Calculated properties

We ran binary-encounter-Bethe (BEB) theory on Hartree-Fock orbitals with an ωB97M-V threshold on gaseous Ru(O)H2 (name: dihydridooxoruthenium) (remark: not checked against measurements; Hartree-Fock's electronic state may differ from DFT's) and found that its total electron-impact ionization cross section at 70 eV is 7.02 Å², its total electron-impact ionization cross section at 100 eV is 7.02 Å², its total electron-impact ionization cross section at 200 eV is 5.88 Å², its total electron-impact ionization cross section at 500 eV is 3.62 Å² and its total electron-impact ionization cross section at 1000 eV is 2.24 Å².

We ran binary-encounter-Bethe (BEB) theory on Hartree-Fock orbitals with an ωB97M-V threshold on gaseous SiMeF (name: fluoro(methyl)silicon) (remark: not checked against measurements) and found that its total electron-impact ionization cross section at 70 eV is 6.97 Å², its total electron-impact ionization cross section at 100 eV is 6.79 Å², its total electron-impact ionization cross section at 200 eV is 5.43 Å², its total electron-impact ionization cross section at 500 eV is 3.23 Å² and its total electron-impact ionization cross section at 1000 eV is 1.97 Å².

We ran binary-encounter-Bethe (BEB) theory on Hartree-Fock orbitals with an ωB97M-V threshold on gaseous GaMe2(NHtBu) (name: (tert-butylamido)dimethylgallium) (remark: not checked against measurements) and found that its total electron-impact ionization cross section at 70 eV is 21.7 Å², its total electron-impact ionization cross section at 100 eV is 21.3 Å², its total electron-impact ionization cross section at 200 eV is 17.0 Å², its total electron-impact ionization cross section at 500 eV is 10.2 Å² and its total electron-impact ionization cross section at 1000 eV is 6.26 Å².

We ran binary-encounter-Bethe (BEB) theory on Hartree-Fock orbitals with an ωB97M-V threshold on gaseous Y(OMe)3 (name: trimethoxoyttrium) (remark: not checked against measurements; its ionization threshold is unsure; Hartree-Fock's electronic state may differ from DFT's) and found that its total electron-impact ionization cross section at 70 eV is 17.5 Å², its total electron-impact ionization cross section at 100 eV is 17.5 Å², its total electron-impact ionization cross section at 200 eV is 14.4 Å², its total electron-impact ionization cross section at 500 eV is 8.69 Å² and its total electron-impact ionization cross section at 1000 eV is 5.33 Å².

When gaseous GaMe2(SMe) (name: (methanethiolato)dimethylgallium) is calculated with binary-encounter-Bethe (BEB) theory on Hartree-Fock orbitals with an ωB97M-V threshold (remark: not checked against measurements), the total electron-impact ionization cross section at 70 eV is 15.6 Å², the total electron-impact ionization cross section at 100 eV is 15.0 Å², the total electron-impact ionization cross section at 200 eV is 11.8 Å², the total electron-impact ionization cross section at 500 eV is 6.98 Å² and the total electron-impact ionization cross section at 1000 eV is 4.29 Å².

When gaseous CI2 (name: diiodomethylene) is calculated with binary-encounter-Bethe (BEB) theory on Hartree-Fock orbitals with an ωB97M-V threshold (remark: not checked against measurements), the total electron-impact ionization cross section at 70 eV is 12.0 Å², the total electron-impact ionization cross section at 100 eV is 11.0 Å², the total electron-impact ionization cross section at 200 eV is 8.08 Å², the total electron-impact ionization cross section at 500 eV is 4.46 Å² and the total electron-impact ionization cross section at 1000 eV is 2.63 Å².

When gaseous RuCl3(NH2) (name: amidotrichlororuthenium) is calculated with binary-encounter-Bethe (BEB) theory on Hartree-Fock orbitals with an ωB97M-V threshold (remark: not checked against measurements; Hartree-Fock's electronic state may differ from DFT's), the total electron-impact ionization cross section at 70 eV is 15.9 Å², the total electron-impact ionization cross section at 100 eV is 15.6 Å², the total electron-impact ionization cross section at 200 eV is 12.5 Å², the total electron-impact ionization cross section at 500 eV is 7.35 Å² and the total electron-impact ionization cross section at 1000 eV is 4.46 Å².

We ran binary-encounter-Bethe (BEB) theory on Hartree-Fock orbitals with an ωB97M-V threshold on gaseous MoBr(CO)4 (name: bromotetracarbonylmolybdenum) (remark: not checked against measurements; Hartree-Fock's electronic state may differ from DFT's) and found that its total electron-impact ionization cross section at 70 eV is 18.1 Å², its total electron-impact ionization cross section at 100 eV is 18.1 Å², its total electron-impact ionization cross section at 200 eV is 15.0 Å², its total electron-impact ionization cross section at 500 eV is 9.17 Å² and its total electron-impact ionization cross section at 1000 eV is 5.66 Å².

When gaseous RhH(CO)4 (name: tetracarbonylhydridorhodium) is calculated with binary-encounter-Bethe (BEB) theory on Hartree-Fock orbitals with an ωB97M-V threshold (remark: not checked against measurements; Hartree-Fock's electronic state may differ from DFT's), the total electron-impact ionization cross section at 70 eV is 15.0 Å², the total electron-impact ionization cross section at 100 eV is 15.4 Å², the total electron-impact ionization cross section at 200 eV is 13.2 Å², the total electron-impact ionization cross section at 500 eV is 8.31 Å² and the total electron-impact ionization cross section at 1000 eV is 5.18 Å².

We ran binary-encounter-Bethe (BEB) theory on Hartree-Fock orbitals with an ωB97M-V threshold on gaseous ZnMe2(NHMe2) (name: (dimethylamine)dimethylzinc) (remark: not checked against measurements) and found that its total electron-impact ionization cross section at 70 eV is 16.9 Å², its total electron-impact ionization cross section at 100 eV is 16.7 Å², its total electron-impact ionization cross section at 200 eV is 13.6 Å², its total electron-impact ionization cross section at 500 eV is 8.27 Å² and its total electron-impact ionization cross section at 1000 eV is 5.14 Å².

When gaseous Si(NMe2)3(OH) (name: tris(dimethylamino)(hydroxy)silane) is calculated with binary-encounter-Bethe (BEB) theory on Hartree-Fock orbitals with an ωB97M-V threshold (remark: not checked against measurements), the total electron-impact ionization cross section at 70 eV is 27.1 Å², the total electron-impact ionization cross section at 100 eV is 26.7 Å², the total electron-impact ionization cross section at 200 eV is 21.5 Å², the total electron-impact ionization cross section at 500 eV is 12.7 Å² and the total electron-impact ionization cross section at 1000 eV is 7.73 Å².

When gaseous Ta(CH2Ph)Cl4 (name: (benzyl)tetrachlorotantalum) is calculated with binary-encounter-Bethe (BEB) theory on Hartree-Fock orbitals with an ωB97M-V threshold (remark: not checked against measurements; Hartree-Fock's electronic state may differ from DFT's), the total electron-impact ionization cross section at 70 eV is 30.0 Å², the total electron-impact ionization cross section at 100 eV is 29.1 Å², the total electron-impact ionization cross section at 200 eV is 23.0 Å², the total electron-impact ionization cross section at 500 eV is 13.4 Å² and the total electron-impact ionization cross section at 1000 eV is 8.11 Å².

When gaseous IrS (name: iridium monosulfide) is calculated with binary-encounter-Bethe (BEB) theory on Hartree-Fock orbitals with an ωB97M-V threshold (remark: not checked against measurements; Hartree-Fock's electronic state may differ from DFT's), the total electron-impact ionization cross section at 70 eV is 9.68 Å², the total electron-impact ionization cross section at 100 eV is 9.20 Å², the total electron-impact ionization cross section at 200 eV is 7.14 Å², the total electron-impact ionization cross section at 500 eV is 4.15 Å² and the total electron-impact ionization cross section at 1000 eV is 2.51 Å².

We ran binary-encounter-Bethe (BEB) theory on Hartree-Fock orbitals with an ωB97M-V threshold on gaseous VCl3(NHMe) (name: trichloro(methylamido)vanadium) (remark: not checked against measurements; its ionization threshold is unsure; Hartree-Fock's electronic state may differ from DFT's) and found that its total electron-impact ionization cross section at 70 eV is 16.7 Å², its total electron-impact ionization cross section at 100 eV is 16.3 Å², its total electron-impact ionization cross section at 200 eV is 13.1 Å², its total electron-impact ionization cross section at 500 eV is 7.71 Å² and its total electron-impact ionization cross section at 1000 eV is 4.69 Å².

When gaseous MoFCl3 (name: trichlorofluoromolybdenum) is calculated with binary-encounter-Bethe (BEB) theory on Hartree-Fock orbitals with an ωB97M-V threshold (remark: not checked against measurements; Hartree-Fock's electronic state may differ from DFT's), the total electron-impact ionization cross section at 70 eV is 13.4 Å², the total electron-impact ionization cross section at 100 eV is 13.2 Å², the total electron-impact ionization cross section at 200 eV is 10.7 Å², the total electron-impact ionization cross section at 500 eV is 6.42 Å² and the total electron-impact ionization cross section at 1000 eV is 3.92 Å².

We ran binary-encounter-Bethe (BEB) theory on Hartree-Fock orbitals with an ωB97M-V threshold on gaseous InHCl (name: chlorohydridoindium) (remark: not checked against measurements) and found that its total electron-impact ionization cross section at 70 eV is 7.85 Å², its total electron-impact ionization cross section at 100 eV is 7.53 Å², its total electron-impact ionization cross section at 200 eV is 5.98 Å², its total electron-impact ionization cross section at 500 eV is 3.59 Å² and its total electron-impact ionization cross section at 1000 eV is 2.21 Å².

When gaseous Zr(OMe)4 (name: tetramethoxozirconium) is calculated with binary-encounter-Bethe (BEB) theory on Hartree-Fock orbitals with an ωB97M-V threshold (remark: not checked against measurements; Hartree-Fock's electronic state may differ from DFT's), the total electron-impact ionization cross section at 70 eV is 21.4 Å², the total electron-impact ionization cross section at 100 eV is 21.4 Å², the total electron-impact ionization cross section at 200 eV is 17.8 Å², the total electron-impact ionization cross section at 500 eV is 10.8 Å² and the total electron-impact ionization cross section at 1000 eV is 6.63 Å².

When gaseous PBr2 (name: phosphorus dibromide) is calculated with binary-encounter-Bethe (BEB) theory on Hartree-Fock orbitals with an ωB97M-V threshold (remark: not checked against measurements), the total electron-impact ionization cross section at 70 eV is 11.2 Å², the total electron-impact ionization cross section at 100 eV is 10.4 Å², the total electron-impact ionization cross section at 200 eV is 7.73 Å², the total electron-impact ionization cross section at 500 eV is 4.30 Å² and the total electron-impact ionization cross section at 1000 eV is 2.55 Å².

When gaseous AlH(CF3) (name: hydrido(trifluoromethyl)aluminium) is calculated with binary-encounter-Bethe (BEB) theory on Hartree-Fock orbitals with an ωB97M-V threshold (remark: not checked against measurements), the total electron-impact ionization cross section at 70 eV is 7.24 Å², the total electron-impact ionization cross section at 100 eV is 7.41 Å², the total electron-impact ionization cross section at 200 eV is 6.40 Å², the total electron-impact ionization cross section at 500 eV is 4.06 Å² and the total electron-impact ionization cross section at 1000 eV is 2.55 Å².

We ran binary-encounter-Bethe (BEB) theory on Hartree-Fock orbitals with an ωB97M-V threshold on gaseous Al(NH2)3 (name: triamidoaluminium) (remark: not checked against measurements) and found that its total electron-impact ionization cross section at 70 eV is 10.8 Å², its total electron-impact ionization cross section at 100 eV is 10.5 Å², its total electron-impact ionization cross section at 200 eV is 8.32 Å², its total electron-impact ionization cross section at 500 eV is 4.88 Å² and its total electron-impact ionization cross section at 1000 eV is 2.96 Å².

When gaseous CHClI (name: chloroiodomethyl radical) is calculated with binary-encounter-Bethe (BEB) theory on Hartree-Fock orbitals with an ωB97M-V threshold (remark: not checked against measurements), the total electron-impact ionization cross section at 70 eV is 10.3 Å², the total electron-impact ionization cross section at 100 eV is 9.71 Å², the total electron-impact ionization cross section at 200 eV is 7.32 Å², the total electron-impact ionization cross section at 500 eV is 4.12 Å² and the total electron-impact ionization cross section at 1000 eV is 2.45 Å².

We ran binary-encounter-Bethe (BEB) theory on Hartree-Fock orbitals with an ωB97M-V threshold on gaseous AsHI (name: hydridoiodoarsenic) (remark: not checked against measurements) and found that its total electron-impact ionization cross section at 70 eV is 9.62 Å², its total electron-impact ionization cross section at 100 eV is 8.73 Å², its total electron-impact ionization cross section at 200 eV is 6.26 Å², its total electron-impact ionization cross section at 500 eV is 3.40 Å² and its total electron-impact ionization cross section at 1000 eV is 1.99 Å².

When gaseous Ga(OAc) (name: (acetato)gallium) is calculated with binary-encounter-Bethe (BEB) theory on Hartree-Fock orbitals with an ωB97M-V threshold (remark: not checked against measurements), the total electron-impact ionization cross section at 70 eV is 9.59 Å², the total electron-impact ionization cross section at 100 eV is 9.67 Å², the total electron-impact ionization cross section at 200 eV is 8.18 Å², the total electron-impact ionization cross section at 500 eV is 5.17 Å² and the total electron-impact ionization cross section at 1000 eV is 3.27 Å².

We ran binary-encounter-Bethe (BEB) theory on Hartree-Fock orbitals with an ωB97M-V threshold on gaseous Sn(SiH3)2 (name: bis(silyl)tin) (remark: not checked against measurements) and found that its total electron-impact ionization cross section at 70 eV is 13.7 Å², its total electron-impact ionization cross section at 100 eV is 12.4 Å², its total electron-impact ionization cross section at 200 eV is 8.84 Å², its total electron-impact ionization cross section at 500 eV is 4.78 Å² and its total electron-impact ionization cross section at 1000 eV is 2.80 Å².